Simulation summary

TaN (P63/mmc), -4.5% biaxial strain in the (0001) plane by r2SCAN → density of states within about 0.2 eV of the Fermi level 0.170 states/eV per atom, mean Fermi velocity 6.384 10⁵ m/s, energy relative to the unstrained cell 121.4 meV/atom, mean in-plane stress, positive in tension -43.48 GPa
BaNi2AsSb (I4mm), +4.5% uniaxial strain along [001] by PBE → density of states within about 0.2 eV of the Fermi level 0.735 states/eV per atom, energy relative to the unstrained cell 4.989 meV/atom, uniaxial stress, positive in tension 1.445 GPa